[PBEsol on r²SCAN+rVV10 geometries] substitutional N_O defect at the (100) 180° domain wall of Pca2_1 ZrO2, with the tetragonal pattern reversed and the polar layers in register, charge -1, defect at (0.25, 0.75, 0.25) of the non-polar parent's cell, 3-fold O site, one defect per 51 Å² of wall (remark: not checked against measurements; the wall slides freely from some places; uncorrected for its images' field, which can attract the wall): binding energy between defect and domain wall, Eb > 0 for attraction = 0.044 eV
[r²SCAN+rVV10] W6/Cu(111) (remark: this method missed its lab check; reactions weren't searched for, so a lower one may exist): energy of a surface-bond-breaking form relative to the ground-state intact form = -0.24 eV